DFT results

At the HSE06 on r2SCAN geometries level, an O atom (bonded to 1 In and 2 Ga at 1.83 to 2.35 Å) in amorphous InGaZnO4 quenched at 3 K/ps (defect-free, quenched sample 4) (remark: such values missed their lab check; a learned potential made the glass) shows a ¹⁷O C_Q of 5.74 MHz.